With GGA-PBEsol, we obtain for Na2BeGeSe3S in P1 (+0.75% biaxial strain in the (001) plane) (remark: without LO-TO splitting) a highest-frequency Γ mode without LO–TO splitting of 543 cm^-1.
With GGA-PBEsol, we obtain for TiRuCN in R3̄m, No. 166 an E_form of -0.32 eV per atom.
With GGA-PBEsol, we obtain for NiAs-type MgTe in P6₃/mmc, No. 194 ((112̄0) in-plane biaxial strain of -3%) a strain energy of 13.40 meV per atom and an average in-plane stress (tensile positive) of -2.813 GPa.
With HSE, we obtain for SrCaAuP in F-43m an E_form of -0.90 eV per atom.